Simulation summary

Al₅C₃N (P6₃mc) (compare: mixture) was studied in LDA against the same mixture relaxed again, where its energy above the competing phase assemblage in the local-density approximation equals 52 meV atom⁻¹. LaCoAl4 (Pmma) (compare: mixture) was studied in LDA against the same mixture relaxed again, where its energy above the competing phase assemblage in the local-density approximation equals -25 meV atom⁻¹.